DFT results

compound & case & functional & remark & result \\
\hline
Ti(HCl)CpNCl2 adsorbed on N/Ti-terminated TiN(100) & - & rev-vdW-DF2 & some starts fell apart, so it may be short-lived & sum of net atomic Bader charges over the adsorbate -1.41 e; work function shift on adsorption at 1 adsorbate per 1.34 nm² 0.87 eV; maximum harmonic vibrational wavenumber of the adsorbate 3121 cm-1 \\
CH3 adsorbed on Si-terminated IrSi(011) (axes b < a < c) precovered with 2.5 CH2CHCH2 per nm² & cell cross-section 1.57 nm^2 & rev-vdW-DF2 & the layer rearranges into a higher form than its reference, and a lower one may exist & sum of net atomic Bader charges over the adsorbate -0.65 e; work-function difference between the surface with and without the adsorbate -0.11 eV; maximum harmonic vibrational wavenumber of the adsorbate 3004 cm-1 \\
adsorbed SiH$_{3}$SiH$_{2}$SiH$_{2}$ on the Co/Si-terminated (100) surface of CoSi at a cyclopentadienyl precoverage of 1.9 nm⁻² & cell cross-section 1.56 nm^2 & rev-vdW-DF2 & an adsorbate has partly split & sum of net atomic Bader charges over the adsorbate -0.01 e; work-function difference between the surface with and without the adsorbate 0.00 eV; maximum harmonic vibrational wavenumber of the adsorbate 2104 cm-1 \\
Ru(CO)$_{4}$ adsorbed on O-precovered Ru(0001) with 5.0 O atoms per nm² & cell cross-section 1.59 nm^2 & rev-vdW-DF2 & a ligand is bound by another atom than usual & sum of net atomic Bader charges over the adsorbate -0.69 e; work-function difference between the surface with and without the adsorbate 0.15 eV; maximum harmonic vibrational wavenumber of the adsorbate 2034 cm-1 \\
HCOOH adsorbed on CO-precovered Ir(111) with 3.9 CO per nm² & cell cross-section 1.03 nm^2 & rev-vdW-DF2 & - & sum of net atomic Bader charges over the adsorbate 0.03 e; work-function difference between the surface with and without the adsorbate -0.52 eV; maximum harmonic vibrational wavenumber of the adsorbate 3028 cm-1 \\
cyclo[C(CH$_{3}$)CH(SiI)CHCHCH]/ScSi(010), Sc/Si termination, axes c < a < b & - & rev-vdW-DF2 & an adsorbate has partly split; some starts fell apart, so it may be short-lived & sum of net atomic Bader charges over the adsorbate -1.44 e; work function shift on adsorption at 1 adsorbate per 1.16 nm² 0.73 eV; maximum harmonic vibrational wavenumber of the adsorbate 3093 cm-1 \\
HCO adsorbate on Rh(111) precovered with acetylacetonate (acac) at an areal density of 1.9 nm⁻² & 1.57 nm² cell, acac: acetylacetonate & rev-vdW-DF2 & - & sum of net atomic Bader charges over the adsorbate -0.27 e; work-function difference between the surface with and without the adsorbate -0.02 eV; maximum harmonic vibrational wavenumber of the adsorbate 2814 cm-1 \\
SiHI$_{2}$/TaSi$_{2}$(10-12) (Si-terminated, Si precoverage 11.8 nm⁻²) & cell cross-section 1.53 nm^2 & rev-vdW-DF2 & - & sum of net atomic Bader charges over the adsorbate -0.12 e; work-function difference between the surface with and without the adsorbate -0.12 eV; maximum harmonic vibrational wavenumber of the adsorbate 2144 cm-1 \\
Al(N(CH3)2)3 adsorbed on Al-terminated RuAl(100) precovered with 22.3 Ru per nm² & 1.61 nm² cell & rev-vdW-DF2 & the program warned about an electronic state; the search may have missed a lower arrangement of the layer & sum of net atomic Bader charges over the adsorbate 0.33 e; work-function difference between the surface with and without the adsorbate -1.24 eV; maximum harmonic vibrational wavenumber of the adsorbate 3103 cm-1 \\
SiH$_{3}$SiHSiH$_{3}$ on Si-terminated C54 TiSi$_{2}$(111) with preadsorbed CH$_{3}$ (10.3 nm⁻²) & cell cross-section 1.36 nm^2 & rev-vdW-DF2 & the surface itself rearranges; the layer has a lower arrangement that the search missed; may include a further rebuilding of the surface & sum of net atomic Bader charges over the adsorbate -0.32 e; work-function difference between the surface with and without the adsorbate 0.97 eV; maximum harmonic vibrational wavenumber of the adsorbate 2123 cm-1 \\
PF$_{3}$-precovered (1.8 nm⁻²), Si-terminated CoSi$_{2}$(111) with adsorbed SiHCl$_{2}$ & cell cross-section 1.12 nm^2 & rev-vdW-DF2 & - & sum of net atomic Bader charges over the adsorbate -0.10 e; work-function difference between the surface with and without the adsorbate 0.29 eV; maximum harmonic vibrational wavenumber of the adsorbate 2100 cm-1 \\
SiH2(NEt2)2 adsorbed on bare Pt(111) & undissociated, 0.60 molecules/nm² & r2SCAN+rVV10 & at best metastable, as a reacted form is lower in r2SCAN+rVV10 & adsorbate charge state from Bader charge analysis (net charge, electron gain negative) 0.38 e; ΔΦ$_{ads}$ -1.15 eV \\
Hf(CpH)CpCl adsorbed on Hf/N-terminated HfN(100) & - & rev-vdW-DF2 & - & sum of net atomic Bader charges over the adsorbate -0.62 e; work function shift on adsorption at 1 adsorbate per 1.54 nm² 0.21 eV; maximum harmonic vibrational wavenumber of the adsorbate 3155 cm-1 \\
CH$_{3}$N(CH)CH$_{2}$ on the Al-terminated (100) surface of NiAl & - & rev-vdW-DF2 & - & sum of net atomic Bader charges over the adsorbate -2.18 e; work function shift on adsorption at 1 adsorbate per 1.0 nm² -0.45 eV; maximum harmonic vibrational wavenumber of the adsorbate 3012 cm-1 \\
MgCp2 adsorbed on 4H-SiC(0001), with one H on each top Si atom & undissociated, 1.02 molecules/nm² & r2SCAN+rVV10 & - & adsorbate charge state from Bader charge analysis (net charge, electron gain negative) 0.01 e; vacuum-level change caused by the adsorbate -0.11 eV \\
RuCp2 adsorbed on amorphous Si3N4 with 4.3 F and 4.3 NH per nm² & undissociated, 0.86 molecules/nm² & r2SCAN+rVV10 & one small patch, and a learned potential made the glass; the surface is metastable, as it has a lower form & adsorbate charge state from Bader charge analysis (net charge, electron gain negative) 0.03 e; vacuum-level change caused by the adsorbate -0.24 eV \\
Si$_{3}$H$_{8}$ adsorbed on (111)-oriented, Ni/Si-terminated NiSi after prior adsorption of 2.6 PF$_{3}$ per nm² & cell cross-section 1.16 nm^2 & rev-vdW-DF2 & an adsorbed state may be short-lived & sum of net atomic Bader charges over the adsorbate 0.09 e; work-function difference between the surface with and without the adsorbate -0.40 eV; maximum harmonic vibrational wavenumber of the adsorbate 2181 cm-1 \\
OH adsorbed on F-precovered Mo(321) with 10.8 F atoms per nm² & cell cross-section 1.11 nm^2 & rev-vdW-DF2 & - & sum of net atomic Bader charges over the adsorbate -0.56 e; work-function difference between the surface with and without the adsorbate 0.00 eV; maximum harmonic vibrational wavenumber of the adsorbate 3463 cm-1 \\
CoCp(CO)2 adsorbed on Ge(100)-(2×1), with one OH and one H on each dimer, and every OH on the same side of the row & undissociated, 0.78 molecules/nm² & r2SCAN+rVV10 & at best metastable, as a reacted form is lower in r2SCAN+rVV10 & adsorbate charge state from Bader charge analysis (net charge, electron gain negative) 0.03 e; vacuum-level change caused by the adsorbate -0.23 eV \\
Ru(EtCp)2 adsorbed on bare cubic TaN(100), distorted & undissociated, 0.65 molecules/nm² & r2SCAN+rVV10 & a lower magnetic state wasn't used; partly dissociated, with a bond stretched by over 18%; the thin slab distorts; the surface is metastable, as it has a lower form; a bond of the surface opens & adsorbate charge state from Bader charge analysis (net charge, electron gain negative) -1.18 e; ΔΦ$_{ads}$ -0.17 eV \\
adsorbed N$_{2}$ on Si-terminated NbSi$_{2}$(10-12) carrying 5.9 pre-adsorbed N per nm² & cell cross-section 1.53 nm^2 & rev-vdW-DF2 & the surface itself rearranges; the layer rearranges into a lower form than its reference & sum of net atomic Bader charges over the adsorbate -2.29 e; work-function difference between the surface with and without the adsorbate 0.07 eV; maximum harmonic vibrational wavenumber of the adsorbate 946 cm-1 \\
SiMe3Cl adsorbed on fluorinated α-Al2O3(0001), with 5.1 terminal F and 5.1 bridging F per nm² & undissociated, 0.73 molecules/nm² & r2SCAN+rVV10 & - & adsorbate charge state from Bader charge analysis (net charge, electron gain negative) 0.07 e; vacuum-level change caused by the adsorbate -1.60 eV \\
EtSH adsorbed on bare tetragonal W2N(001), of the β-Mo2N type & coverage 0.68 per nm², intact & r2SCAN+rVV10 & the surface is metastable, as it has a lower form; at best metastable, as a reacted form is lower in r2SCAN+rVV10 & adsorbate charge state from Bader charge analysis (net charge, electron gain negative) -0.08 e; ΔΦ$_{ads}$ -0.58 eV \\
adsorbed SiH$_{4}$ on the mixed Ru/Si-terminated (110) surface of CsCl-type RuSi with a precoverage of 12.3 F atoms per nm² & cell cross-section 0.97 nm^2 & rev-vdW-DF2 & the surface itself rearranges; the layer rearranges into a lower form than its reference; an adsorbed state may be short-lived; only a state on top of the layer, and a chemisorbed one may have been missed; it may split as it lands; the layer has a lower arrangement that the search missed; may include a further rebuilding of the surface & sum of net atomic Bader charges over the adsorbate 0.05 e; work-function difference between the surface with and without the adsorbate -0.25 eV; maximum harmonic vibrational wavenumber of the adsorbate 2206 cm-1 \\